formula	system	functional	remark	result
m-HfO2	Y substituting for Hf next to Mg substituting for Hf (YHf–MgHf), charge 0, spin 1/2, about C1 symmetry, nucleus: Hf with 7 O at 2.05 to 2.29 Å, 2.29 Å from the atom with the most spin	PBEsol on HSE06 geometries	the isotropic part lacks core polarization	isotropic ¹⁷⁷Hf hyperfine coupling a -7.22 MHz; axial ¹⁷⁷Hf hyperfine coupling b (A∥ = a + 2b) 0.34 MHz
SiO2/4H-SiC(1-100) stack	C atom (bonded to 4 Si at 1.86 to 2.03 Å; 2.9 Å from the defect's centre; 1.0 Å into the 4H-SiC from the interface) at interstitial H (charge -1; 1.2 Å into the amorphous SiO2 from the interface) in a stack	r²SCAN ΔSCF on HSE06 geometries	atoms' shifts narrowly missed their lab check; one small model of the interface; its carriers may lie in a trap of the stack's own; atoms move off their sites; the H stays a proton, with its electrons on the stack's own atoms	core-level C 1s binding-energy shift (relative to the same atom without the defect) -0.87 eV